Calculations on Ga replacing Zr complexed with N replacing O in monoclinic ZrO2 (charge state +4, 3-fold coordinated O site, C1 symmetry) with r²SCAN (remark: the structure may be metastable in r2SCAN) yield an average N–O bond length over 2 bonds to the defect N of 1.243 angstrom and a net spin magnetic moment of 0 Bohr magnetons.